Simulation summary

| compound | space group | system | theory | remark | result |
|---|---|---|---|---|---|
| bond scission of adsorbed SiH3Br that gives SiH3* and Br* on molybdenum (111) | - | - | r2SCAN+rVV10//rev-vdW-DF2 | not checked against measurements | reaction energy for separately adsorbed reactants and products -2.49 eV |
| initial complex formed between RhCl(PF3)2 and SiH2 in the gas phase en route to the insertion product Rh(SiH2Cl)(PF3)2 | - | singlet state | r2SCAN-D4//ωB97X-D3(BJ) | not checked against measurements | enthalpy relative to the separated reactants at 298 K -235.2 kJ/mol |
| amorphous Ga-Zn oxide (Ga:Zn = 5:1) | - | metal with the most spin at an O vacancy (charge +1) | LAK on r2SCAN geometries | not checked against measurements; a learned potential made the glass; the isotropic part lacks core polarization; such forms are almost never the stable ones; some sites may ionize in a larger cell; some sites aren't minima in HSE06 | isotropic ⁶⁹Ga hyperfine coupling (mean over 29 sites where that is Ga) 2407 MHz; isotropic ⁶⁹Ga hyperfine coupling (lowest of 29 sites where that is Ga) 661 MHz; isotropic ⁶⁹Ga hyperfine coupling (highest of 29 sites where that is Ga) 4417 MHz; scatter (1σ) of the isotropic ⁶⁹Ga hyperfine coupling (over 29 sites where that is Ga) 1044 MHz; isotropic ⁶⁹Ga hyperfine coupling (mean over the 22 sites where it's bonded to 3 O) 2535 MHz; isotropic ⁶⁹Ga hyperfine coupling (mean over the 7 sites where it's bonded to 4 O) 2002 MHz |
| gas-phase reaction SiH2Cl2 + H2O → SiHCl2(OH) + H2 | - | - | r2SCAN-D4//PBE0-D3(BJ) | - | molar enthalpy of reaction, Δ_rH_m, at 298 K -105.2 kJ/mol |
| InGaZnO4 | P2/m | Si_Ga-F_i pair, Ga and Zn ordered in rows, charge +1, spin 1/2, about C1 symmetry, nucleus: Zn with 5 O at 1.95 to 2.17 Å, 2.0 Å from the atom with the most spin | PBEsol on HSE06 geometries | a lower, rearranged state exists; the isotropic part lacks core polarization | ⁶⁷Zn Fermi contact parameter a -16.2 MHz; Zn-67 anisotropic HFCC A_dip (A∥ = A_iso + 2A_dip) 1.31 MHz |
| the aqueous conversion of [LaF2(H2O)6]⁺ (dodecahedral, singlet) to [LaF2(H2O)4]⁺ (octahedral, singlet) | - | balanced by liquid water | LC-ωPBE-D3(BJ)/SMD//B3LYP-D4 with no outer waters | not checked against measurements | Gibbs energy change under standard-state conditions at 25 °C -1.2 kJ/mol |
| YMgCu4 | F-43m | relaxed using the r2SCAN functional | LAK + Boltzmann transport with a constant mean free path | not checked against measurements | three-axis average of the transverse orbital MR at a field-mean free path product of 100 T nm 0.87 %; three-axis average of the transverse orbital MR at a field-mean free path product of 1000 T nm 28 %; orbital contribution to the longitudinal magnetoresistance at Bλ = 100 T nm, averaged over x, y and z 0.39 %; orbital contribution to the longitudinal magnetoresistance at Bλ = 1000 T nm, averaged over x, y and z 9.0 % |
| methyl-terminated amorphous SiO2 with residual OH (2.8 Si-CH3 and 1.4 OH per nm²), a model of SiOCH | - | bis(ethylcyclopentadienyl)ruthenium adsorbed on a full inhibitor layer of 1,3-dimethylimidazol-2-ylidene (bound by IMe + H* → C5H9N2*; 0.7 per nm²), lateral cell area: 1.45 nm² | r2SCAN+rVV10 | not checked against measurements; one patch of a glass that a learned potential made; the slab may have a lower form | E_ads of the molecule (negative = bound) -0.90 eV |
| Si(100)-(2×1) passivated with one Cl per dimer atom (two per dimer) | - | etch step (*Ge)SiCl3 → *GeCl + SiCl2(g) (SiCl2 leaving; once the site has reacted with 2 Cl2; Ge in place of three of the site's Si neighbours), lateral cell area of 1.18 nm² | RPBE//r2SCAN+rVV10 | r2SCAN+rVV10 missed its lab check on desorption; includes the strain of a crowded layer | ΔE to the separated products -0.32 eV |
| PO adsorbed on the Ru (0001) facet | - | - | RPBE//rev-vdW-DF2 | the same calculation in rev-vdW-DF2 missed its lab check | formation energy E_f with respect to gaseous H2O, PH3 and H2 -1.51 eV |
| non-crystalline Si3N4 with 4.3 surface NH2 and 4.3 surface NH per square nanometer | - | reaction Ru(C6H6)(chd) → Ru(C6H6)* + chd (Ru(C6H6)(chd) = (benzene)(1,3-cyclohexadiene)ruthenium) at a full inhibitor layer of acetic acid (bound by AcOH + NH2* → C2H3O2* + NH3; 4.3 per nm²), less one molecule per cell,, lateral cell area: 1.16 nm² | rev-vdW-DF2//r2SCAN+rVV10 | not checked against measurements; from a constrained structure, not a true saddle; its edge-sharing tetrahedra may be unusually reactive; one patch of a glass that a learned potential made; the constraint may raise the top; the slab has a lower form | apparent barrier (transition state vs. separated reactants) 2.77 eV; energy barrier with respect to the adsorbed state 3.49 eV; shift of the transition-state energy by the inhibitor, inhibited less uninhibited surface, each at its best site 0.96 eV |
| SiH2F2(ads) → SiH2F(ads) + F(ads) on hexagonal MoSi2(10-11) (Si termination) | - | - | rev-vdW-DF2 | this method missed its lab check | forward activation barrier from the adsorbed reactant 0.80 eV; TS energy vs. gas-phase reactant 0.55 eV |
| bare C54-TiSi2(001) | - | reaction Ru(acac)2(CO)2 → Ru(acac)2(CO)* + CO* (with further changes of bonds; Ru(acac)2(CO)2 = bis(acetylacetonato)dicarbonylruthenium), 1.57 nm² cell | RPBE//r2SCAN+rVV10 | r2SCAN+rVV10 missed its lab check on barriers; a lower path may exist; a lower, reacted state exists; includes a rearrangement of the surface; the adsorbed molecule has a nearly broken bond; the slab has a lower form | energy barrier with respect to the adsorbed state 1.96 eV |
| the gas-phase reaction SiH2I2 → SiHI2 + H | - | - | a collision-limit estimate on r2SCAN-D4//PBE0-D3(BJ) | not checked against measurements | common logarithm of an upper bound on the high-pressure-limit rate constant in s⁻¹ at 200 °C -20.6; common logarithm of an upper bound on the high-pressure-limit rate constant in s⁻¹ at 300 °C -14.0; common logarithm of an upper bound on the high-pressure-limit rate constant in s⁻¹ at 400 °C -9.4 |
| monoclinic Ga2O3 | - | C_i defect, most favourable atomic arrangement for each defect charge | DD-r2SCAN | not checked against measurements | relaxation volume in charge state 0 12.8 Å3; slope of the defect formation energy versus biaxial strain in the (001) plane (tensile positive) for charge state 0 -194 meV/%; slope of defect formation energy vs. axial tensile strain, uniaxial stress in the [100] direction, q = 0 -27 meV/% |
| a-Si4O5N2 | - | one HF molecule, at the TS, bottleneck of one cell, d(center–nearest atom) = 1.86 Å in the unperturbed host, guest–host d_min = 1.43 Å for H···O | r2SCAN+rVV10 | a learned potential made the glass; for the intact gas, which may also react with the glass; the gas reacts beyond the saddle | rigid-host harmonic ω_max of the guest 3070 cm-1; 2nd highest harmonic frequency from the guest-only partial Hessian 1000 cm-1; rigid-host harmonic frequency ω of guest mode 3 (in descending order of frequency) 790 cm-1; harmonic vibrational frequency of the guest's 4th highest mode with the glass atoms frozen 380 cm-1; harmonic vibrational frequency of the guest's 5th highest mode with the glass atoms frozen 190 cm-1 |
| a-InGaZnO (In:Ga:Zn = 10:1:1) | - | O atom (bonded to 3 In and 1 Ga at 1.86 to 2.32 Å), non-defective cell, melt-quench realization 1 | HSE06 on r2SCAN geometries | such values missed their lab check; a learned potential made the glass | nuclear quadrupole coupling constant C_Q of ¹⁷O -2.66 MHz |
| gaseous GaH2(NEtMe) | - | name: (ethylmethylamido)dihydridogallium | binary-encounter-Bethe (BEB) theory on Hartree-Fock orbitals with an ωB97M-V threshold | not checked against measurements | total electron impact ionisation cross-section at 10 eV 0.322 Å²; total electron impact ionisation cross-section at 12 eV 0.726 Å²; total electron impact ionisation cross-section at 15 eV 1.99 Å²; total electron impact ionisation cross-section at 20 eV 5.04 Å²; total electron impact ionisation cross-section at 30 eV 9.52 Å²; total electron impact ionisation cross-section at 50 eV 13.3 Å² |
| 4H-SiC | P63mc | vacancy of C next to interstitial H, 4H polytype, charge +1, Cs symmetry, local vibrational mode: the only one, mainly a stretch of Si-H | r²SCAN | may depend on the cell's size and k-points | fraction of the mode's kinetic energy localized on the defect's H atom 0.95; inclination to the c axis of the motion of the hydrogen atom in the defect 16 degrees |
| a-InGaZnO (In:Ga:Zn = 1:3:6) | - | O atom (bonded to 1 Ga and 3 Zn; 3.54 Å from the defect) at an O vacancy holding one H (charge -1; as H on metal; the missing O was bonded to 1 In and 2 Zn; nearest metals Zn at 1.8 Å, In at 2.1 Å, Zn at 2.8 Å, Zn at 2.8 Å and Zn at 3.0 Å) | r²SCAN | not checked against measurements; a learned potential made the glass; it may ionize in a larger cell; metals trap two of the electrons, and in HSE06 such forms are almost never as stable as charge +1; without the cell's charged background, about 0.2 eV higher per unit of positive charge; with the core hole its sign may differ | O 1s binding energy shift in the initial-state approximation, relative to the O mean in the pristine film 0.42 eV; change in the atom's initial-state O 1s binding energy on introducing the defect 0.04 eV |
| amorphous gallium zinc oxide (Ga:Zn = 2:1 in atomic ratio) with interstitial hydrogen | - | 168-atom cell, configuration 4 | DD-PBE0 | a learned potential made the glass; not checked against measurements | E_CBM − ε(+1/-1) for the lowest-energy site at each q (hydride only at q = -1) 0.25 eV; CTL (+1/-1) depth from the CBM, most stable site at each charge 0.26 eV |
| anti-aligned HfS2-on-ZrS2 bilayer in the AbC AcB registry | - | bottom-up stacking notation, uppercase anions, strained into a commensurate 1×1 cell | r2SCAN+rVV10 | not checked against measurements | interlayer spacing d (between the facing atomic planes) 3.074 Å; electrostatic potential jump from the vacuum below to the vacuum above 48.4 mV; in-plane rigid-layer mode frequency 15.3 cm-1; rigid-layer compressional mode frequency 34.9 cm-1; Δn_e transferred from the lower to the upper layer -1.25 ×10¹² cm⁻² |
| gaseous SeOBr2 | - | name: dibromooxoselenium | binary-encounter-Bethe (BEB) theory on Hartree-Fock orbitals with an ωB97M-V threshold | not checked against measurements | total electron impact ionisation cross-section at 12 eV 0.228 Å²; total electron impact ionisation cross-section at 15 eV 1.78 Å²; total electron impact ionisation cross-section at 20 eV 4.60 Å²; total electron impact ionisation cross-section at 30 eV 8.34 Å²; total electron impact ionisation cross-section at 50 eV 11.3 Å²; total electron impact ionisation cross-section at 70 eV 11.9 Å² |
| monoclinic HfO2 | P21/c | La_Hf-H_i pair, charge -1, spin 1/2, about C1 symmetry, nucleus: La with 7 O at 2.24 to 2.48 Å and 1 H at 2.83 Å, part of the defect, 3.51 Å from the atom with the most spin | HSE | hardly checked against measurements for such a metal; this charge is never the stable one; the isotropic part lacks core polarization | ¹³⁹La isotropic hyperfine coupling constant -2.11 MHz; anisotropic HF constant b of ¹³⁹La (defined by A∥ = a + 2b) 0.76 MHz |
| unsupported 8-cation-layer (101) slab cleaved from ferroelectric o-Hf0.5Zr0.5O2 (Pca21) | - | c as the polar axis, Hf layers alternating with Zr layers, 37 Å² surface cell with 2 H⁺ bound to the negative side and 2 OH⁻ to the positive side | PBEsol on r2SCAN+rVV10 geometries | not checked against measurements | E_rel of the parent crystal (reference: bulk monoclinic P21/c) 55.2 meV per cation |
| reaction of SiH3-Br with aqueous H3O⁺ that breaks the Si-Br bond by acid hydrolysis | - | 3 additional explicit water molecules, 1 M etchant, associative mechanism | ωB97M-V/SMD//B3LYP-D4 | this method missed its lab check; probably too high, as the hydronium must stay beside the bond | ΔE_elec of the reactant complex vs. separated reactants -19.0 kJ/mol; E_elec rel. to isolated reactants (INT, adduct) -19.6 kJ/mol; electronic energy of TS2 (Si-Br bond cleavage and H transfer) relative to the separated reactants -4.6 kJ/mol; relative electronic energy of the product complex (separated reactants set to zero) -22.6 kJ/mol |
| fcc Al Σ5(210)[001] symmetric tilt grain boundary with substitutional Ga | - | GB coverage of one Ga atom per 0.18 nm², uniaxial strain along the GB normal at 0 K with no lateral strain, 32-site bicrystal supercell, shortest dimension 4.0 Å, 15 Å between GBs, zero strain at the solute-free bicrystal length, positive in tension | r²SCAN | not fully relaxed | normal stress σ at a strain of 15% 4.9 GPa |
| isolated neutral B–As atom pair | - | CM-frame energies, classical scattering off the repulsive wall of the lowest electronic state found | scalar-relativistic CCSD(T) | not checked against measurements | transport cross section at 100 eV 2.12 Å²; transport cross section at 300 eV 1.13 Å²; transport cross section at 1000 eV 0.517 Å²; transport cross section at 3000 eV 0.206 Å² |
| the gas-phase dissociative ionization e⁻ + GaH2(NHtBu) → GaH(NHtBu) + H⁺ + 2 e⁻ | - | - | PBE0-D3(BJ)//ωB97X-D3(BJ) | not checked against measurements | minimum energy thermochemically required for the reaction at 0 K 16.95 eV |
| amorphous In-Ga oxide (In:Ga = 3:1) | - | O atom (bonded to 1 In and 2 Ga at 1.85 to 2.03 Å), defect-free, quenched sample 4 | LAK on r2SCAN geometries | such values missed their lab check; a learned potential made the glass | nuclear quadrupole coupling constant C_Q of ¹⁷O 5.67 MHz |
| an isolated pair of neutral Lu and Ir atoms | - | lowest electronic state found, relative to the separate atoms | scalar-relativistic CCSD(T) | not checked against measurements | pair potential V(r) at r = 1 Å 266.4 eV |
| gas-phase dissociative attachment (e + Si(O)H(OH) → OH⁻ + Si(O)H) | - | - | r2SCAN-D4//ωB97X-D3(BJ) | not checked against measurements | minimum energy thermochemically required for the reaction at 0 K 3.60 eV |